optB88-vdW//r2SCAN+rVV10 run on clean molybdenum (110) surface, reaction Si(OH)(OtBu)3 → C12H27O4Si* + H* (by O-H scission; Si(OH)(OtBu)3 = tris(tert-butoxy)(hydroxy)silane), A = 1.12 nm² per cell (remark: r2SCAN+rVV10 missed its lab check on barriers; crowded by its periodic images) finished: transition-state energy relative to the separated reactants = -1.51 eV
rev-vdW-DF2//r2SCAN+rVV10 run on wurtzite CoO(0001) with 5.7 bridging OH per nm² (a model of cobalt's native oxide), reaction BuSH → SBu* + H* (by S-H scission; BuSH = butanethiol), 1.40 nm² cell (remark: r2SCAN+rVV10 missed its lab check on barriers; a lower path may exist; an unconfirmed saddle; this method nearly closes the oxide's gap) finished: transition-state energy relative to the separated reactants = -0.75 eV
rev-vdW-DF2//r2SCAN+rVV10 run on clean ruthenium (0001) surface, reaction HfCp(NMe2)3 → Hf(C5H5)(NMe2)2* + NMe2* (HfCp(NMe2)3 = (cyclopentadienyl)tris(dimethylamido)hafnium) at a full inhibitor layer of pivalic acid (bound by tBuCOOH → C5H9O2* + ½ H2; 3.8 per nm²), less one molecule per cell,, A = 1.57 nm² per cell (remark: not checked against measurements; the inhibitors move aside, over an unknown barrier) finished: transition-state energy relative to the separated reactants = 1.46 eV, activation barrier from the adsorbed state = 2.08 eV, transition-state destabilization by the inhibitor (positive if raised), inhibited minus uninhibited surface at their respective best sites = 3.23 eV, reaction energy to the adsorbed products, relative to the separated reactants = 0.57 eV
rev-vdW-DF2//r2SCAN+rVV10 run on native-oxide model for ruthenium consisting of a disordered RuO2 layer on Ru(0001) with 3.8 OH per square nanometre, reaction MoOCl4 → MoCl4* + O*, A = 1.57 nm² per cell (remark: r2SCAN+rVV10 missed its lab check on barriers; its electronic state is in doubt; one patch of a glass that a learned potential made; the reference surface relaxed to a lower form; the surface rearranged as it relaxed) finished: transition-state energy relative to the separated reactants = -1.01 eV
r2SCAN+rVV10 run on a-Si3N4 with 4.3 NH2/nm² and 4.3 NH/nm², reaction [C4H7O2]* + MoCl5 → Cl* + [C4H7O2]MoCl4 at a full inhibitor layer of butanoic acid (bound by nPrCOOH + NH2* → C4H7O2* + NH3; 4.3 per nm²), A = 1.16 nm² per cell (remark: not checked against measurements; a structure isn't fully relaxed; from a constrained structure, not a true saddle; its edge-sharing tetrahedra may be unusually reactive; one patch of a glass that a learned potential made; other bonds change too; the slab has a lower form) finished: transition-state energy relative to the separated reactants = 3.62 eV
r2SCAN on r2SCAN+rVV10 geometries run on amorphous phase of Si2N2O, reaction Si-O + HF → Si-F + H-O of one molecule with one Si-O bond, lowest obtained in a survey of bonds of the same type (remark: barely checked against measurements; a learned potential made the glass; probably about 0.2 eV too low, to judge by coupled cluster on molecules; the molecule may have easier ways to react; the attacked bond doesn't fully break) finished: transition state energy E_TS (referenced to the free gas and pristine glass) = 0.21 eV
rev-vdW-DF2//r2SCAN+rVV10 run on hydroxylated monoclinic ZrO2(-111), with 4.5 bridging OH per nm², reaction O-[C5H13O2Si]* + Ru(EtCp)2 → O-Ru(EtCp)* + [C5H13O2Si]EtCp* (Ru(EtCp)2 = bis(ethylcyclopentadienyl)ruthenium) at a full inhibitor layer of trimethoxy(propyl)silane (bound by Si(nPr)(OMe)3 + H* → SiC5H13O2* + CH4O; 2.3 per nm²), less one molecule per cell,, 1.33 nm² cell (remark: not checked against measurements) finished: transition-state energy relative to the separated reactants = 2.80 eV, activation barrier from the adsorbed state = 3.82 eV, reaction energy to the adsorbed products, relative to the separated reactants = 2.68 eV
HSE06-D3(BJ)//r2SCAN+rVV10 run on a-SiO2 slab with 4.1 surface OH per nm², reaction Mo(cht)(CO)3 → Mo(cht)(CO)2* + CO (Mo(cht)(CO)3 = tricarbonyl(cycloheptatriene)molybdenum) at a full inhibitor layer of acetic acid (bound by AcOH + OH* → C2H3O2* + H2O; 3.4 per nm²), A = 1.45 nm² per cell (remark: not checked against measurements; a spectator ligand has slipped on or left its metal; a structure isn't fully relaxed; from a constrained structure, not a true saddle; one patch of a glass that a learned potential made; the slab has a lower form) finished: transition-state energy relative to the separated reactants = 1.53 eV, activation barrier from the adsorbed state = 2.31 eV, transition-state destabilization by the inhibitor (positive if raised), inhibited minus uninhibited surface at their respective best sites = 0.96 eV
rev-vdW-DF2 on r2SCAN+rVV10 geometries run on a-SiC:H with 42 at.% H (modeled as Si40C44H60), reaction Si-Si + H2O → Si-OH + H-Si of one molecule with one Si-Si bond, lowest obtained in a survey of bonds of the same type (remark: barely checked against measurements; the glass is a bond-switching model; probably about 0.2 eV too low, to judge by coupled cluster on molecules) finished: transition state energy E_TS (referenced to the free gas and pristine glass) = 1.30 eV
r2SCAN+rVV10 run on bare W(110), reaction HfCp(NMe2)3 → C11H22HfN3* + H* (by C-H scission; HfCp(NMe2)3 = (cyclopentadienyl)tris(dimethylamido)hafnium) at a full inhibitor layer of hexafluoroacetylacetone (enol) (bound by Hhfac → C5HO2F6* + ½ H2; 2.0 per nm²), less one molecule per cell,, 1.48 nm² cell (remark: not checked against measurements; an unconfirmed saddle) finished: transition-state energy relative to the separated reactants = -1.68 eV, activation barrier from the adsorbed state = 1.08 eV, transition-state destabilization by the inhibitor (positive if raised), inhibited minus uninhibited surface at their respective best sites = 1.53 eV
rev-vdW-DF2//r2SCAN+rVV10 run on amorphous MoO3 with 4.1 OH per nm² (a model of molybdenum's native oxide), reaction [C2H5O]* + Hf(NMe2)4 → NMe2* + [C2H5O]Hf(NMe2)3 (Hf(NMe2)4 = tetrakis(dimethylamido)hafnium) at a full inhibitor layer of ethanol (bound by EtOH + OH* → C2H5O* + H2O; 3.4 per nm²), less one molecule per cell,, 1.46 nm² cell (remark: not checked against measurements; a higher saddle may lie on the way; from a constrained structure, not a true saddle; one patch of a glass that a learned potential made) finished: transition-state energy relative to the separated reactants = -1.48 eV
rev-vdW-DF2//r2SCAN+rVV10 run on clean copper (111) surface, reaction Zr(NMe2)4 → C8H23N4Zr* + H* (by C-H scission; Zr(NMe2)4 = tetrakis(dimethylamido)zirconium) at a full inhibitor layer of acetic acid (bound by AcOH → C2H3O2* + ½ H2; 6.7 per nm²), less one molecule per cell,, A = 1.48 nm² per cell (remark: not checked against measurements; an unconfirmed saddle; the inhibitors move aside, over an unknown barrier) finished: transition-state energy relative to the separated reactants = -0.11 eV, activation barrier from the adsorbed state = 0.50 eV, transition-state destabilization by the inhibitor (positive if raised), inhibited minus uninhibited surface at their respective best sites = 0.57 eV
r2SCAN+rVV10 run on a-Al2O3 slab with 7.2 surface OH per nm², reaction O-[C6H15Si]* + MoO2Cl2 → O-MoOCl2(O[C6H15Si])* at a full inhibitor layer of butyl(dimethylamino)dimethylsilane (bound by SiMe2(nBu)(NMe2) + H* → SiC6H15* + C2H7N; 2.7 per nm²), A = 1.11 nm² per cell (remark: not checked against measurements; a higher saddle may lie on the way; an unconfirmed saddle; one patch of a glass that a learned potential made; the slab has a lower form) finished: transition-state energy relative to the separated reactants = 0.72 eV, activation barrier from the adsorbed state = 1.20 eV
r2SCAN on r2SCAN+rVV10 geometries run on hydrogenated amorphous SiCN with 21 atomic percent hydrogen (simulated as Si46N32C26H28), reaction Si-H + NH3 → Si-NH2 + H2 of one molecule with one Si-H bond, at a 1.49 Å scissile bond chosen as representative, where the attacked silicon has 1 H, 1 N and 2 C ligands and the leaving hydrogen binds 1 Si (remark: barely checked against measurements; the glass is a bond-switching model; this glass's gap and easiest reactions may be those of defects; probably about 0.2 eV too low, to judge by coupled cluster on molecules; the highest of 2 saddles; a higher saddle may lie on the way) finished: transition state energy E_TS (referenced to the free gas and pristine glass) = 2.09 eV
r2SCAN+rVV10 run on a-HfO2 slab with 6.7 surface OH per nm², reaction [C6H6N]* + HfCp2Me2 → Me* + [C6H6N]Hf(C5H5)2Me (HfCp2Me2 = bis(cyclopentadienyl)dimethylhafnium) at a full inhibitor layer of aniline (bound by aniline + OH* → C6H6N* + H2O; 4.2 per nm²), A = 1.19 nm² per cell (remark: not checked against measurements; one patch of a glass that a learned potential made) finished: transition-state energy relative to the separated reactants = 1.71 eV, activation barrier from the adsorbed state = 2.38 eV, reaction energy to the adsorbed products, relative to the separated reactants = -0.54 eV, reaction energy between isolated reactants and isolated products = 0.42 eV
r2SCAN+rVV10 run on bare TiN(100), reaction [C4H4N]* + Ru(EtCp)2 → EtCp* + [C4H4N]Ru(EtCp)* (Ru(EtCp)2 = bis(ethylcyclopentadienyl)ruthenium) at a full inhibitor layer of pyrrole (bound by pyrrole → C4H4N* + ½ H2; 3.9 per nm²), 1.78 nm² cell (remark: not checked against measurements; from a constrained structure, not a true saddle; the constraint may raise the top) finished: transition-state energy relative to the separated reactants = 2.05 eV, activation barrier from the adsorbed state = 2.55 eV
PBE0-D3(BJ) on r2SCAN+rVV10 geometries run on amorphous phase of MgAl2O4, reaction Al-O + H2O → Al-OH + H-O of one molecule with one Al-O bond, lowest obtained in a survey of bonds of the same type (remark: barely checked against measurements; a learned potential made the glass; probably about 0.2 eV too low, to judge by coupled cluster on molecules; the search is unsure in glasses with a metal; the molecule may have easier ways to react) finished: transition state energy E_TS (referenced to the free gas and pristine glass) = -0.08 eV
rev-vdW-DF2//r2SCAN+rVV10 run on amorphous WO3 with 4.1 OH per nm² (a model of tungsten's native oxide), reaction MoF6 → MoF5* + F*, 1.46 nm² cell (remark: r2SCAN+rVV10 missed its lab check on barriers; from a constrained structure, not a true saddle; one patch of a glass that a learned potential made) finished: transition-state energy relative to the separated reactants = -0.53 eV
r2SCAN on r2SCAN+rVV10 geometries run on borosilicate glass with four B to 15 Si (modelled as Si30B8O72), reaction B-O + HF → B-F + H-O of one molecule with one B-O bond, at one 1.36 Å bond picked as typical, with the attacked B bonded to 3 O, and the leaving O to 1 B and 1 Si at an angle of 145° to the bond (remark: barely checked against measurements; the glass is a bond-switching model; probably about 0.2 eV too low, to judge by coupled cluster on molecules; the attacked bond doesn't fully break) finished: transition state energy E_TS (referenced to the free gas and pristine glass) = 0.75 eV, reaction barrier measured from the molecule's most stable state beside the bond = 1.09 eV
optB88-vdW//r2SCAN+rVV10 run on Cu2O(100) with 5.6 bridging OH/nm² (model of native copper oxide), reaction Hf(NMe2)4 → Hf(NMe2)3* + NMe2* (Hf(NMe2)4 = tetrakis(dimethylamido)hafnium) at a full inhibitor layer of 3-hexyne (bound by hexyne + H* → C6H11*; 2.8 per nm²), less one molecule per cell,, A = 1.43 nm² per cell (remark: not checked against measurements; an unconfirmed saddle) finished: transition-state energy relative to the separated reactants = 0.04 eV, activation barrier from the adsorbed state = 1.10 eV
HSE06-D3(BJ)//r2SCAN+rVV10 run on amorphous TiO2 with 4.1 OH per nm², reaction O-H* + MoO2Cl2 → O-MoO2Cl* + HCl at a full inhibitor layer of ethanol (bound by EtOH + OH* → C2H5O* + H2O; 4.1 per nm²), less one molecule per cell,, 1.46 nm² cell (remark: not checked against measurements; from a constrained structure, not a true saddle; one patch of a glass that a learned potential made; the products lie above the transition state) finished: transition-state energy relative to the separated reactants = -0.35 eV, transition-state destabilization by the inhibitor (positive if raised), inhibited minus uninhibited surface at their respective best sites = 0.71 eV
RPBE//r2SCAN+rVV10 run on OH-covered bixbyite In2O3(111), bridging OH site density 3.4 per nm², reaction O-H* + MoO2Cl2 → O-MoO2Cl* + HCl (first ligand exchange), A = 1.78 nm² per surface cell (remark: r2SCAN+rVV10 missed its lab check on barriers) finished: transition-state energy relative to the separated reactants = 0.26 eV, reverse barrier from the adsorbed products = 0.37 eV
rev-vdW-DF2//r2SCAN+rVV10 run on otherwise H-terminated 4H-SiC(000-1), reaction SiH2(g) + CH3* → CH2(SiH3)* (insertion in a surface bond) at a surface C atom, next to an H-covered C atom, in-plane cell area 0.98 nm² (remark: not checked against measurements; a structure isn't fully relaxed) finished: transition-state energy relative to the separated reactants = 0.26 eV
r2SCAN+rVV10 run on hydrogenated amorphous SiCN with 39 atomic percent hydrogen (simulated as Si36N22C28H54), reaction Si-N + H2S → Si-SH + H-N of one molecule with one Si-N bond, single site chosen for a low-energy product: bond length 1.79 Å, Si under attack bound to 4 N, departing N bound to 3 Si with angles of 112° and 127° to that bond (remark: barely checked against measurements; the glass is a bond-switching model; probably about 0.2 eV too low, to judge by coupled cluster on molecules) finished: transition state energy E_TS (referenced to the free gas and pristine glass) = 3.99 eV, reaction barrier measured from the molecule's most stable state beside the bond = 4.42 eV
r2SCAN+rVV10 run on OSG (SiCOH) with one methyl group per Si atom (modeled as Si22C22O33H66), reaction Si-CH3 + HCl → Si-Cl + CH4 of one molecule with one Si-CH3 bond, a single typical 1.84 Å bond between the attacked Si (bound to 3 O, 1 C) and the leaving C (bound to 3 H, 1 Si, angles to the bond 110°, 111°, 112°) (remark: barely checked against measurements; the glass is a bond-switching model; probably about 0.2 eV too low, to judge by coupled cluster on molecules) finished: transition state energy E_TS (referenced to the free gas and pristine glass) = 1.61 eV, reaction barrier measured from the molecule's most stable state beside the bond = 2.05 eV